Within r2SCAN+rVV10 + harmonic transition-state theory on rescaled rev-vdW-DF2 geometries and vibrations, F diffusing outward at the Si-terminated (111) surface of TiSi<sub>2</sub> in the C54 structure (axes a < b < c, 1.5 F atoms/nm², from its most stable site up to 2.15 Å deep to that on the surface) (remark: not checked against measurements; the clean surface is partly reconstructed; almost no barrier, so only a formal rate) is found to have a log₁₀ rate constant (s⁻¹) at 200 °C of 12.1, a log₁₀ rate constant (s⁻¹) at 300 °C of 12.2 and a log₁₀ rate constant (s⁻¹) at 400 °C of 12.3.
The reaction SiH3(nBu) → SiH2(nBu)* + H* (SiH3(nBu) = butylsilane) on bare Cu(111) slab (supercell area of 0.88 nm²) was studied in RPBE//r2SCAN+rVV10 (remark: not checked against measurements), where its ΔE, separated reactants → adsorbed products, annealed surface equals 0.28 eV.
In-doped ZnO (P63mc, 2.08% of Zn sites substituted, 8.8×10²⁰ cm⁻³) (non-SOC calculation, ordered array of neutral impurities, host at its undoped r2SCAN lattice constants) was studied in LAK on r2SCAN geometries (remark: not checked against measurements), where its change in VBM energy due to doping, with the host atom cores as reference equals -0.015 eV, its retained spectral weight at the valence band maximum (VBM) equals 96 %, its atom-projected weight of In at the valence band edge E<sub>V</sub> equals 0.1 %, its change in CBM energy due to doping, with the host atom cores as reference equals -0.108 eV, its Bloch spectral weight of the CB edge equals 98 % and its atom-projected weight of In at the conduction band edge E<sub>C</sub> equals 5.1 %.
Within PBEsol on rescaled r2SCAN geometries, a free-standing [100] NW (diameter 0.59 nm) of rhodium monosilicide (RhSi) (P2<sub>1</sub>3, cubic) (10 atoms per unit cell, composition Rh<sub>5</sub>Si<sub>5</sub>) (remark: partly reconstructed from the ideal cut) is found to have an electronic density of states at the Fermi energy, N(E<sub>F</sub>) of 0.101 states/(eV atom).
Within rev-vdW-DF2, the decomposition of the SiN adsorbate to N and Si adatoms on iridium (211) (remark: not checked against measurements) is found to have a reaction energy at infinite separation of the adsorbed species of -0.59 eV.
Within HSE06-D3(BJ)//r2SCAN+rVV10 with a ωB97M-V cluster correction, the reaction H2(g) + F* → H* + HF(g) (exchange with a surface group; the two bonds swap partners) at a surface Ge atom on Ge(111)-F surface (surface supercell of 1.25 nm²) (remark: not checked against measurements) is found to have an activation barrier relative to the adsorbed state of 1.76 eV and a ΔE‡ measured from the infinitely separated reactants of 1.71 eV.
a •Al≡N3 center near the Si<sub>3</sub>N<sub>4</sub> interface with polar Al<sub>0.25</sub>Ga<sub>0.75</sub>N surfaces (0.7 Å into the Al0.25Ga0.75N from interface 1, the metal face, (0001), of Al0.25Ga0.75N against Si3N4, total charge 0, reaction: among the atoms of Al-H + HF, a step that breaks Al-H and N-H and forms H-H) was studied in HISS (remark: one path at one site in one model; not checked against measurements), where its reaction energy ΔE<sub>r</sub> (E<sub>FS</sub> − E<sub>IS</sub>) equals -0.20 eV.
the conversion of adsorbed TaF<sub>5</sub> and adsorbed AlH<sub>3</sub> into adsorbed AlH<sub>3</sub>F and adsorbed TaF<sub>4</sub> on Al-terminated Al<sub>3</sub>Ta(110) was studied in optB88-vdW//rev-vdW-DF2 (remark: this method puts whole depositions too far uphill), where its reaction energy at infinite separation of the adsorbed species equals -0.10 eV.